DFT results

DFT-r2SCAN run on Na2Bi2MnTe5 (P2/m) finished: largest atomic moment = 4.18 μB, magnetisation = 0.00 T, lead of parallel spins over the best other order = -174 meV per magnetic atom
r2SCAN+U run on Cr2B2O5 (No. 65) finished: largest atomic moment = 3.04 μB, magnetisation = 0.00 T, lead of parallel spins over the best other order = -84.8 meV per magnetic atom
DFT-PBE run on Ti9S10 (No. 187) finished: largest atomic moment = 0.25 μB, magnetisation = 0.00 T, size of the spin polarisation at Fermi level = 0.0 %, lead of parallel spins over the best other order = -2 meV per magnetic atom
DFT-r2SCAN run on Np2Ir2Si (No. 139) finished: largest atomic moment = 2.56 μB, magnetisation = 0.00 T, size of the spin polarisation at Fermi level = 0.0 %, lead of parallel spins over the best other order = -100 meV per magnetic atom
r2SCAN+U run on Ba2MnTiO6 (No. 166) finished: largest atomic moment = 2.65 μB, magnetisation = 0.00 T, lead of parallel spins over the best other order = -6 meV per magnetic atom
DFT-HSE06 run on LiGdO2 (No. 62) finished: largest atomic moment = 6.85 μB, magnetisation = 0.00 T, lead of parallel spins over the best other order = -2 meV per magnetic atom
DFT-r2SCAN run on rocksalt MnS finished: largest atomic moment = 4.30 μB, magnetisation = 0.00 T, lead of parallel spins over the best other order = -116 meV per magnetic atom; vs experiment: ordered moment = 5 μB (α, for Mn, 4.2 K)
DFT-HSE06 run on RbBaNiO3 (No. 11) finished: largest atomic moment = 1.89 μB, magnetisation = 0.00 T, lead of parallel spins over the best other order = -206 meV per magnetic atom
DFT-r2SCAN run on Ca2CoNi3 (No. 166) finished: largest atomic moment = 1.72 μB, magnetisation = 0.27 T, size of the spin polarisation at Fermi level = 36 %, lead of parallel spins over the best other order = 90 meV per magnetic atom
DFT-r2SCAN run on Cu2PdF6 (P21) finished: largest atomic moment = 1.32 μB, magnetisation = 0.00 T, lead of parallel spins over the best other order = -38.6 meV per magnetic atom
DFT-r2SCAN run on KRhO3 (No. 221) finished: largest atomic moment = 1.03 μB, magnetisation = 0.45 T, size of the spin polarisation at Fermi level = 62 %, lead of parallel spins over the best other order = 22 meV per magnetic atom
DFT-r2SCAN run on CuInGaO4 (No. 160) (remark: the magnetic order is undecided) finished: largest atomic moment = 0.69 μB, magnetisation = 0.15 T, size of the spin polarisation at Fermi level = 92 %, lead of parallel spins over the best other order = 1 meV per magnetic atom
DFT-r2SCAN run on Ta4CoOs3 (No. 229) finished: largest atomic moment = 1.78 μB, magnetisation = 0.00 T, size of the spin polarisation at Fermi level = 0.0 %, lead of parallel spins over the best other order = -11 meV per magnetic atom
DFT-r2SCAN run on MgTi2O4 (R3m) finished: largest atomic moment = 0.63 μB, magnetisation = 0.00 T, size of the spin polarisation at Fermi level = 0.0 %, lead of parallel spins over the best other order = -11 meV per magnetic atom
DFT-r2SCAN run on UTa4N5 (No. 166) (remark: the magnetic order is undecided) finished: largest atomic moment = 1.34 μB, magnetisation = 0.20 T, size of the spin polarisation at Fermi level = 44 %, lead of parallel spins over the best other order = 0.0 meV per magnetic atom
DFT-r2SCAN run on Sc2MnIr (Fm-3m) finished: largest atomic moment = 4.07 μB, magnetisation = 0.65 T, size of the spin polarisation at Fermi level = 9 %, lead of parallel spins over the best other order = 31.1 meV per magnetic atom